Calculations on SrB2TeO6 (R-3) with r²SCAN + SOC yield a valence spin splitting of 0.00 meV, a valence spin splitting coefficient α of 0.00 eV Å, a conduction spin splitting of 0.00 meV and a conduction spin splitting coefficient α of 0.00 eV Å.
Calculations on SnAu14Sb (Amm2) with DFT (r2SCAN) yield a states at Fermi level with spin-orbit coupling of 0.32 per eV per atom.
With DFT (r2SCAN), we obtain for Ti3Ru4Si (R-3m) a bulk modulus of 247 GPa.
With DFT (r2SCAN), we obtain for VMo2Pd8 (C2/m) a states at the Fermi level per eV per atom of its element (V 3d) of 1.57, a states at the Fermi level per eV per atom of its element (Mo 4d) of 1.19 and a states at the Fermi level per eV per atom of its element (Pd 4d) of 0.46.
With DFT (r2SCAN), we obtain for Rb3CuHg2F9 (C2/m) a hole mass (along b) of 0.92 m_e and a hole mass (at 19° from [10−1]) of 1.5 m_e.
With r²SCAN+rVV10, we obtain for CaAgRbCl4 (P2_1/m) a field gradient Vzz (Ca) of -2.57 ×10²¹ V/m², a field gradient's asymmetry (Ca) of 0.60, a quadrupole coupling size (Ca) of 2.53 MHz and a highest NQR line (Ca) of 0.523 MHz.
Calculations on Ga4AgCu3Y2 (P-4m2) with DFT (r2SCAN) yield an elastic constant (C11) of 146 GPa, an elastic constant (C12) of 57.9 GPa, an elastic constant (C13) of 93.4 GPa, an elastic constant (C33) of 133 GPa, an elastic constant (C44) of 51.3 GPa and an elastic constant (C66) of 40.0 GPa.
With DFT (r2SCAN), we obtain for BaPt5Ge2 (Immm) an electrons per atom (filled shells, Ge 4p) of 2.9 and a band centre from the Fermi level (filled shells, Ge 4p) of -4.70 eV.